compound  space group  case  method  remark  result  experimental value
SnNaPO5  C2/c  -  DFT (r2SCAN)  doubtful  hole mass (harmonic mean over directions) 3.352 m_e  -
BiIn4  P-3m1  -  TM  doubtful: it includes the strain energy of another functional's geometry  formation energy 0.02 eV per atom  -
Pd2NiSi4  R-3m  -  DFT-PBEsol  -  density of states within about 0.2 eV of the Fermi level 0.333 states/eV per atom  -
TaNbN2  Imm2  +2.4% biaxial strain in the (001) plane, other dimensions held  DFT-PBEsol  -  calculated band gap 0.00 eV  -
Mn3ReHf2  R-3m  -  DFT-PBEsol  -  transverse speed of sound in a polycrystal 2.496 km/s; elastic Debye temperature 341.3 K  -
Zn4SbP3Cl4  Cm  -  GAM  -  hole mass (harmonic mean over directions) 0.455 m_e  -
Sr10N4SeS3  P1  -  DFT-PBEsol  -  mean electron effective mass 0.27 electron masses  -
dilithium hexafluorozirconate  P-31m  -  DFT-PBEsol  -  shear modulus (Hill average) 36.75 GPa; Young's modulus (Hill average) 91.52 GPa; elastic constant C11 97.76 GPa; elastic constant C12 30.27 GPa; elastic constant C13 43.07 GPa  -
CoZr2Si2  Immm  -  DFT (r2SCAN)  -  volume 15.8 Å³ per atom  -
half-Heusler MnNiSb  -  +2.25% (001) biaxial strain  DFT-PBEsol  -  density 7.747 g/cm³; mean distance to the nearest neighbour 2.541 Å; shortest distance from Ni to its first shell of neighbours 2.541 Å; longest distance from Ni to its first shell of neighbours 2.541 Å; strain normal to the (001) plane -2.051 %  unstrained MnNiSb (C1_b half-Heusler, F-43m): density 7530 kg/m³
lead sulphide  I4/mmm  -  HSEsol  -  calculated band gap 0.75 eV  PbS (phase not stated): band gap 0.4 eV (298 K, depends on assumed effective masses, p-n junction measurements)
Sc2BaSe4O12  P-1  -  mBEEF  -  mean electron effective mass 1.43 electron masses  -
Al5Ga2P7  R3m  ε_[11-20] = +1%, uniaxial  hybrid DFT (HSE06)  -  volume 20.5 Å³ per atom  -
Pd3Fe2Mn2  Imm2  -  DFT (r2SCAN)  doubtful: it relaxed to a cell whose proportions differ from the given one's by over 8%  formation energy -0.12 eV per atom  -
Sr2CuAuO4  C2/m  -  hybrid DFT (HSE06)  -  calculated band gap 2.58 eV  -
CrCo2Te4  C2/m  on the lattice of CrRh2Te4  PBEsol+DMFT  -  largest lasting moment of a d shell in the paramagnet 3.591 μB; largest instantaneous moment of a d shell 3.797 μB  -